First-principles data

Crystal, Space group, System, Theory, Remark, Result
gas-phase dissociative ionization e⁻ + Si(GeH3)(NMe2)3 → Si(NMe2)3⁺ + GeH3 + 2 e⁻, -, -, r²SCAN-D4//ωB97X-D3(BJ), not checked against measurements, thermochemical threshold energy at 0 K 7.98 eV
dissociation of adsorbed CH3I into adsorbed CH3 and I on the Co/Si-terminated CoSi2(110) surface, -, -, RPBE//rev-vdW-DF2, -, activation barrier from the adsorbed reactant 1.10 eV; energy of the transition state relative to the gas-phase reactant 0.87 eV
one cadmium atom on an unsupported 1T-phase SnS2 monolayer with one sulfur vacancy on the upper side, -, -, rev-vdW-DF2 on r²SCAN+rVV10 geometries, the same calculation in r2SCAN+rVV10 missed its lab check; a lower state that displaces an atom of the sheet isn't counted, "binding energy (at its deepest site, against the free atom, positive if bound) 0.63 eV; energy relative to an adatom on the pristine sheet (at its deepest site) -0.58 eV"
tetragonal BaTiO3, -, Er(Ba) center, DD-RSH-CAM, the perfect host is probably unstable at 0 K; this method missed its lab check on levels, zero phonon line (hole capture at charge 0) 3.66 eV; relaxation energy (hole capture at charge 0) 1.09 eV; mean phonon energy (hole capture at charge 0) 84 meV; lower bound on the Huang Rhys factor (hole capture at charge 0) 13.0; classical barrier to nonradiative capture (hole capture at charge 0) 1.51 eV; emission peak if radiative (hole capture at charge 0) 2.57 eV
amorphous 2:3:1 indium-gallium-zinc oxide, -, "In atom (bonded to 6 O at 2.09 to 2.36 Å), undefected host, quenched structure no. 3", HSE06 on r²SCAN geometries, "such values missed their lab check, which had only other elements; a learned potential made the glass", quadrupole coupling C_Q of ¹¹⁵In -92 MHz
MoC, P-6m2, "bismuth diffusion via vacancies, replacing molybdenum, with a molybdenum-site vacancy as its partner", r²SCAN, not checked against measurements; activation energies built on it missed their lab check, migration barrier (in all three dimensions) 3.63 eV; top of the highest hop in which the guest moves (above the lowest guest-vacancy pair) 1.42 eV
LiNbO3-type LiTaO3, -, "P(Ta) center, under the most favourable growth conditions for the dopant, Δμ_P = -0.16 eV and Δμ_Ta = -1.93 eV relative to the elemental phases", r²SCAN with HSE06 band edges, not checked against measurements, formation energy with Fermi level at valence band top (charge -2) 11.95 eV; formation energy with Fermi level in mid gap 3.20 eV
wurtzite AlN, P63mc, "Sc(Al)-N(i) associate, charge q = +1, electron spin 1, symmetry ≈ Cs", PBEsol on HSE06 geometries, -, net spin on all the Al atoms 0.15 electrons; net spin on all the N atoms 1.77 electrons; net spin on all the Sc atoms 0.08 electrons
non-crystalline Ga-Zn oxide of metal composition Ga:Zn = 1:5, -, "O atom (bonded to 4 Zn; 3.05 Å from the defect) at an O vacancy with one H 2.5 Å away (charge -1; as H on metal; the missing O was bonded to 1 Ga and 3 Zn; the metals nearest to the vacant site are Ga at 1.6 Å, Zn at 1.6 Å, Zn at 1.7 Å, Zn at 2.5 Å and Ga at 3.2 Å)", HSE06 on r²SCAN geometries, "such values missed their lab check; a learned potential made the glass; metals trap two of the electrons, and in HSE06 such forms are almost never as stable as charge +1", quadrupole coupling C_Q of ¹⁷O -1.49 MHz
a bilayer of GaSe-type Ga2SSe (S-Ga-Ga-Se from the bottom) on ZrS2 in AbC BaaB stacking, -, "sites lettered from the bottom, anions in capitals, strained to a common lattice", optB86b-vdW, not checked against measurements, calculated band gap 0.76 eV
Mo on W's site in free-standing monolayer WS2 (2H) under 2% biaxial compression, -, -, r²SCAN+rVV10, -, most stable charge with Fermi level in mid gap 0.00 e
hydroxylated α-Al2O3(0001) slab bearing 15.3 bridging OH per square nanometer of surface, -, "band of the bend of OH bonded to two Al (the higher in wavenumber of 2 such; 2 modes per cell) at the reacting site after the step O-H* + HfBr4 → O-HfBr3* + HBr, computational cell 1.4 nm² in area", r²SCAN+rVV10, not checked against measurements; the product may have lower forms, "infrared intensity (per cell, field normal to the surface) 37 km/mol"